Computed values

Task: estimate the r2SCAN shifted to the HSE06 gap result for PoF$_{4}$ (polonium(IV) fluoride) in I4$_{1}$/amd.
Answer: refractive index perpendicular to the c axis at 589 nm 1.83 and n (E ∥ c, λ = 589 nm) 1.79

Q: What does r2SCAN shifted to the HSE06 gap give for Rb$_{2}$Pd(NO$_{2}$)$_{2}$Cl$_{2}$ in Cmce?
A: The refractive index at 589 nm for light polarized along a is 1.89, the refractive index along the b axis at 589 nm is 1.94 and the n (E ∥ c, λ = 589 nm) is 1.93.

Task: estimate the r2SCAN+U shifted to the HSE06 gap result for Fr$_{3}$V$_{3}$O$_{8}$ (francium vanadium oxide) in P$\bar{3}$m1.
Answer: refractive index perpendicular to the c axis at 589 nm 2.11 and n (E ∥ c, λ = 589 nm) 2.03

Task: estimate the r2SCAN shifted to the HSE06 gap result for ordered Cs$_{1.5}$K$_{0.5}$OsO$_{4}$ in P$\bar{3}$m1.
Answer: refractive index perpendicular to the c axis at 589 nm 1.87 and n (E ∥ c, λ = 589 nm) 1.92

Q: What does r2SCAN shifted to the HSE06 gap give for ilmenite sodium metabismuthate?
A: The refractive index perpendicular to the c axis at 589 nm is 2.15 and the n (E ∥ c, λ = 589 nm) is 2.04.

Task: estimate the r2SCAN+rVV10 shifted to the HSE06 gap result for C$_{20}$H$_{16}$Cl$_{2}$N$_{4}$O$_{8}$Pt in P$\bar{1}$.
Answer: principal refractive index at 589 nm (54° from a) 1.61, principal refractive index at 589 nm (axis inclined 38° to c) 2.07 and n (λ = 589 nm, E at 24° to b) 2.22

Q: What does r2SCAN+rVV10 shifted to the HSE06 gap give for RaSeF in C2/m?
A: The refractive index along the b axis at 589 nm is 1.98, the principal refractive index at 589 nm (axis inclined 24° to c) is 2.00 and the principal refractive index at 589 nm (39° from a) is 2.23.

Q: What does r2SCAN+U shifted to the HSE06 gap give for LuTiO$_{3}$ (lutetium titanium oxide) in Cc?
A: The principal refractive index at 589 nm (axis inclined 14° to c) is 2.32, the principal refractive index at 589 nm (13° from a) is 2.66 and the refractive index along the b axis at 589 nm is 2.95.

Task: estimate the r2SCAN shifted to the HSE06 gap result for RbY(NH$_{2}$)$_{4}$ in C2/c.
Answer: principal refractive index at 589 nm (46° from a) 1.64, principal refractive index at 589 nm (axis inclined 19° to c) 1.67 and refractive index along the b axis at 589 nm 1.68

Task: estimate the r2SCAN shifted to the HSE06 gap result for CaHClF$_{2}$ in P2$_{1}$/m.
Answer: refractive index along the b axis at 589 nm 1.62, refractive index at 589 nm nearly normal to the ab plane 1.64 and principal refractive index at 589 nm (4° from a) 1.69

Task: estimate the r2SCAN+U+rVV10 shifted to the HSE06 gap result for NaMgMnBr$_{5}$ (sodium magnesium manganese bromide) in C2/c.
Answer: refractive index at 589 nm for light polarized along a 1.82, refractive index along the b axis at 589 nm 1.84 and index of refraction at 589 nm for light polarized perpendicular to the ab-plane 1.85

Q: What does r2SCAN shifted to the HSE06 gap give for Y$_{2}$Cu$_{2}$O$_{2}$TeS in P4mm?
A: The refractive index perpendicular to the c axis at 589 nm is 2.96 and the n (E ∥ c, λ = 589 nm) is 2.80.

Task: estimate the r2SCAN shifted to the HSE06 gap result for BaHfN$_{2}$ (barium hafnium nitride) in I$\bar{4}$2d.
Answer: refractive index perpendicular to the c axis at 589 nm 2.57 and n (E ∥ c, λ = 589 nm) 2.47

Q: What does r2SCAN+rVV10 shifted to the HSE06 gap give for C18H34B2FeN2 in P-1?
A: The principal refractive index at 589 nm (21° from a) is 1.65, the n (λ = 589 nm, E at 39° to b) is 1.66 and the principal refractive index at 589 nm (axis inclined 10° to c) is 1.73.

Q: What does r2SCAN+rVV10 shifted to the HSE06 gap give for C19H14F2O5 in P-1?
A: The n (λ = 589 nm, E at 20° to b) is 1.61, the principal refractive index at 589 nm (42° from a) is 1.85 and the principal refractive index at 589 nm (axis inclined 30° to c) is 1.98.

Task: estimate the r2SCAN+rVV10 shifted to the HSE06 gap result for C10H4Br2N4S4 in P21/c.
Answer: principal refractive index at 589 nm (50° from a) 2.10, refractive index along the b axis at 589 nm 2.56 and principal refractive index at 589 nm (axis inclined 32° to c) 2.59